- LuAlSi (Cmcm): optB86b-vdW formation energy -0.6 eV/atom
- MgAgSn2 (P4/mmm): rMS-RPBEl formation energy -0.1 eV/atom
- CaMg3AsSe2Cl (Immm): HSE06 formation energy -1.4 eV/atom
- Ti2GaSb3 (P-4m2): GGA-PBEsol formation energy -0.4 eV/atom